| Formula | Case | Method | Remark | O 1s XPS binding energy shift (initial-state approximation) referenced to the mean of all O sites in the defect-free film [eV] | O 1s BE shift (initial state only, same atom, defective minus pristine) [eV] |
|---|---|---|---|---|---|
| a-InGaZnO4 | O atom (bonded to 1 In, 1 Ga and 1 Zn; 2.48 Å from the defect) at interstitial H (charge +1; as a hydroxyl; nearest metals Zn at 2.2 Å, Zn at 2.4 Å, Zn at 2.7 Å, In at 2.7 Å and In at 2.9 Å) | r²SCAN | not checked against measurements; a learned potential made the glass; without the cell's charged background, about 0.2 eV higher per unit of positive charge; with the core hole its sign may differ | -0.02 | -0.07 |